DFT results

| Compound | Symmetry | System | Method | Remark | Result |
|---|---|---|---|---|---|
| a free-standing (110) film of 4 cation layers cut from non-polar orthorhombic (Pbcn) ZrO2 | - | indexed on a 5.0 × 5.6 × 5.2 Å cell, bare | r2SCAN+rVV10 | not checked against measurements; the Pbcn crystal isn't quite a minimum; it may have no barrier to the lower form; only metastable | γ_surf (mean of both faces) 1.66 J/m²; ΔE vs. bulk monoclinic (P21/c) 648.0 meV per cation; energy relative to the most stable structure found for this film 21 meV per cation; magnitude of the vacuum potential step across the slab 0.00 eV |
| trigonal Al₃Ni₂ | P3̄m1, no. 164 | (0001) face, outer planes as cut: Ni/Al/Ni/Al at depths of 0.0/0.7/1.4/2.4 Å, axes: 4.0 × 4.0 × 4.9 Å | rev-vdW-DF2 | not checked against measurements | γ_surf (at mid-range chemical potentials) 2.90 J/m²; γ_surf (Al-poor limit) 2.65 J/m²; γ_surf (Al-rich limit) 3.14 J/m² |
| orthorhombic NiSi | Pnma, no. 62 | (111) face, outer planes as cut: Ni/Ni/Si/Ni at depths of 0.0/0.3/1.0/1.2 Å, axes: 5.2 × 3.4 × 5.6 Å | rev-vdW-DF2 | not checked against measurements | γ_surf (at mid-range chemical potentials) 2.16 J/m²; γ_surf (Si-poor limit) 2.08 J/m²; γ_surf (Si-rich limit) 2.23 J/m² |
| slab model of the monoclinic Hf₀.₅Zr₀.₅O₂ (1̄11) surface (P21/c, free-standing, 5 cation layers) | - | Hf and Zr in alternate planes, with 4 × (O replaced by 2 F) on each face per 44 Å² cell | r2SCAN on r2SCAN+rVV10 geometries | not checked against measurements | γ_surf (mean of both faces, relative to the crystal and free HF and H2O at 0 K) -1.18 J/m²; relative energy (references: monoclinic P21/c bulk, free HF and free H₂O, 0 K) -323.4 meV per cation; ΔE_rxn per O exchanged for 2 F (clean-slab reference, HF consumed, H₂O formed, negative if favored) -1.629 eV; magnitude of the vacuum potential step across the slab 0.05 eV |
| tetragonal Si₂W | I4/mmm, no. 139 | (112) face, outer planes as cut: W/Si/Si/W at depths of 0.0/0.7/1.3/2.0 Å, axes: 3.2 × 3.2 × 7.9 Å | RPBE//rev-vdW-DF2 | not checked against measurements | γ_surf (at mid-range chemical potentials) 3.08 J/m² |
| hexagonal Ru | P6₃/mmc, no. 194 | (112̄6) face, unreconstructed, vicinal to (0001) | GGA-PBEsol | not checked against measurements | γ_surf 3.64 J/m² |
| tetragonal Al₃V | I4/mmm, no. 139 | (101) face, outer planes as cut: V/Al/Al/Al at depths of 0.0/0.9/1.7/2.6 Å, axes: 3.8 × 3.8 × 8.3 Å | optB88-vdW//rev-vdW-DF2 | not checked against measurements | γ_surf (at mid-range chemical potentials) 2.81 J/m² |
| tetragonal Al₂Cu | I4/mcm, no. 140 | (112) face, outer planes as cut: Al/Al/Al2Cu2/Al at depths of 0.0/0.8/1.4/2.1 Å, axes: 6.0 × 6.0 × 4.9 Å | rev-vdW-DF2 | not checked against measurements | γ_surf (at mid-range chemical potentials) 1.17 J/m²; γ_surf (Al-poor limit) 1.18 J/m²; γ_surf (Al-rich limit) 1.16 J/m² |